Simulation summary

formula	space group	case	method	remark	result
cubic diamond (carbon)	-	substitutional O neighboring substitutional Be (OC–BeC), net spin 1 μB at charge +1 and 0 μB at charge 0	HSE06	such values missed their lab check	reorganisation energy λ for q = +1, starting at the q = 0 equilibrium geometry 0.28 eV; electron–phonon coupling strength (Huang–Rhys factor) in charge state +1, from the geometry of charge state 0 2.7; effective vibrational quantum ħΩ at charge +1 along the generalized coordinate Q between charge states +1 and 0 104 meV; reorganisation energy λ for q = 0, starting at the q = +1 equilibrium geometry 0.34 eV; electron–phonon coupling strength (Huang–Rhys factor) in charge state 0, from the geometry of charge state +1 2.8; effective vibrational quantum ħΩ at charge 0 along the generalized coordinate Q between charge states +1 and 0 121 meV
beta-gallium oxide	-	native O interstitial (O_i), net spin 1 μB at charge +1 and 0 μB at charge 0	r2SCAN	from an extrapolated curve; such values missed their lab check	reorganisation energy λ for q = +1, starting at the q = 0 equilibrium geometry 1.21 eV; electron–phonon coupling strength (Huang–Rhys factor) in charge state +1, from the geometry of charge state 0 37
GaN (gallium nitride)	-	Fe replacing Ga neighboring B replacing Ga (FeGa–BGa), net spin 5 μB at charge 0 and 4 μB at charge -1	HSE06	such values missed their lab check	reorganisation energy λ for q = 0, starting at the q = -1 equilibrium geometry 0.56 eV; electron–phonon coupling strength (Huang–Rhys factor) in charge state 0, from the geometry of charge state -1 8.5; effective vibrational quantum ħΩ at charge 0 along the generalized coordinate Q between charge states 0 and -1 60 meV; reorganisation energy λ for q = -1, starting at the q = 0 equilibrium geometry 0.55 eV; electron–phonon coupling strength (Huang–Rhys factor) in charge state -1, from the geometry of charge state 0 8.6; effective vibrational quantum ħΩ at charge -1 along the generalized coordinate Q between charge states 0 and -1 57 meV
BN	F4̄3m, cubic	Cu on the B site, spin-polarized, total moment 2 μB at charge state 0 and 1 μB at charge state -1, not the lowest-energy structure but a metastable one at charge state 0	r2SCAN	such values missed their lab check	reorganisation energy λ for q = 0, starting at the q = -1 equilibrium geometry 0.34 eV; electron–phonon coupling strength (Huang–Rhys factor) in charge state 0, from the geometry of charge state -1 4.2; effective vibrational quantum ħΩ at charge 0 along the generalized coordinate Q between charge states 0 and -1 59 meV; reorganisation energy λ for q = -1, starting at the q = 0 equilibrium geometry 0.39 eV; electron–phonon coupling strength (Huang–Rhys factor) in charge state -1, from the geometry of charge state 0 4.9; effective vibrational quantum ħΩ at charge -1 along the generalized coordinate Q between charge states 0 and -1 60 meV